α-cristobalite SiO$_{2}$(101) slab bearing 4.9 single silanols (≡Si-OH) per square nanometer of surface, band of the antisymmetric Si-C stretch of CH3 bonded to Si (mixed with the rock of CH3 bonded to Si; one mode per cell) at the reacting site before the step O-SiMe3* + MgCp2 → O-Mg(C5H5)* + Si(C5H5)Me3 (earlier: SiMe3(NMe2) binds at O-H and loses NMe2 as HNMe2), 1.6 nm² cell by DFT-PBEsol → d$_{avg}$ of the bonds involved in the stretching mode 1.865 Å
gas-phase transition state leading from W(CO)$_{5}$ and H$_{2}$S to the oxidative-addition product WH(SH)(CO)$_{5}$, singlet path by ωB97X-D3(BJ) → imaginary frequency ν‡ (absolute value) 785 cm⁻¹, overall charge on the first reactant's atoms by Hirshfeld (stockholder) partitioning 0.10 e